DFT results

## Gd5Ru2O12 (gadolinium ruthenium oxide) (space group C2/m, monoclinic)
r2SCAN results
enthalpy of formation: -2.9 eV atom⁻¹

## NiTeO4 (space group P21212, orthorhombic)
r2SCAN+U results
net spin moment: 0.0 μB/atom

## Zn2CrS4 (zinc chromium sulfide) (space group Pnnm, orthorhombic)
r2SCAN+rVV10 results
calculated density: 4.09 g cm⁻³
ΔE vs. competing phases: 116 meV per atom
cohesive energy per atom: 3.61 eV atom⁻¹

## AgAt (space group F-43m, cubic)
r2SCAN+rVV10 results
bulk modulus K: 30 GPa